[r²SCAN] orthorhombic HoAsSe (space group Pnma): shear modulus μ = 55 GPa, Young's modulus (Y) = 135 GPa
[r²SCAN] triclinic Sn₅O₂(PO₄)₂ (space group P-1): bulk modulus = 18 GPa
[r²SCAN] orthorhombic Y₃Pt₄Si₄ (space group Immm): formation energy = -1.17 eV/atom
[r²SCAN] sulvanite-type Cu3TaSe4 (space group P-43m): cell volume per atom = 22.8 A^3/atom
[r²SCAN+U] Ca2FeSbO6 (space group P21/c), neutral O vacancy, O-rich: formation energy E_f = 4.32 eV
[r²SCAN] monoclinic SrMnN₂(110) (space group P2₁/c): surface energy = 0.98 J/m²
[r²SCAN+U] K3MnO3 (space group P21/c): shear modulus μ = 19 GPa, Young's modulus (Y) = 49 GPa
[r²SCAN] Ni4Cu3 (space group R-3m): bulk modulus = 192 GPa
[r²SCAN] AuBe (space group P213), (100) surface: vacuum work function = 4.75 eV
[r²SCAN] orthorhombic Y₃CBi(110) (space group Cmmm): vacuum work function = 3.07 eV
[band alignment in G0W0 (on r²SCAN's bands)] tetragonal ZnGa₂GeN₄(110) (space group I-42m): one-shot GW electron affinity at the most stable facet = 3.90 eV
[HSE] tetragonal RbNa₂BN₂ (space group I4/mmm): theoretical bandgap energy = 3.21 eV